Calculated properties

[PBEsol] orthorhombic K₂TaNbO₆ in Amm2, orthorhombic, neutral oxygen-site vacancy (site 3 of 5), 30 atoms per supercell (remark: doubtful): net spin moment of the cell = 0.112 μB, largest spin moment on one atom = 0.013 μB
[BLYP] rhombohedral Al₄C₃ in R-3m, rhombohedral, (11-20) slab, t_film = 6.7 Å: ionization potential = 4.35 eV